Simulation summary

[RPBE//rev-vdW-DF2] COH* → OH* + C* on Si-terminated TiSi2(111) in the C54 structure: activation energy (Ea) relative to the adsorbed reactant state = 0.27 eV
[optB88-vdW//rev-vdW-DF2] surface reaction SiF2CH3_ads → SiFCH3_ads + F_ads on single-crystal W(110) (remark: the same calculation in rev-vdW-DF2 missed its lab check): activation energy (Ea) relative to the adsorbed reactant state = 0.56 eV
[RPBE//rev-vdW-DF2] reaction Si(CH3)2(OC(CF3)(CHC(CF3)(O)))* → hfac* + Si(CH3)2* on Ir(111), hfac: hexafluoroacetylacetonate: activation energy (Ea) relative to the adsorbed reactant state = 0.42 eV
[r²SCAN+rVV10//rev-vdW-DF2] elementary step SiClI3* → SiI3* + Cl* at the Co/Si-terminated (100) surface of CoSi (remark: the same calculation in rev-vdW-DF2 missed its lab check; an adsorbate has partly split; the slab's lower magnetic state isn't used): activation energy (Ea) relative to the adsorbed reactant state = 1.22 eV
[RPBE//rev-vdW-DF2] the reaction MoBr2* → MoBr* + Br* on Si-terminated tetragonal MoSi2(112): activation energy (Ea) relative to the adsorbed reactant state = 0.52 eV
[r²SCAN+rVV10//rev-vdW-DF2] the reaction CH3NH2* → CH3* + NH2* on Al-terminated RuAl(100) (remark: the same calculation in rev-vdW-DF2 missed its lab check; the program warned about an electronic state): activation energy (Ea) relative to the adsorbed reactant state = 1.93 eV
[rev-vdW-DF2] surface reaction BHCl2_ads → BCl2_ads + H_ads on single-crystal Ni(111) (remark: this method missed its lab check): activation energy (Ea) relative to the adsorbed reactant state = 0.23 eV, transition-state energy referenced to the vapour-phase reactant = -1.29 eV
[r²SCAN+rVV10//rev-vdW-DF2] reaction MoCpCl2* → MoCl2* + (Cp)* on Mo(110) (remark: the same calculation in rev-vdW-DF2 missed its lab check; only an estimate, as no saddle converged): activation energy (Ea) relative to the adsorbed reactant state = 0.93 eV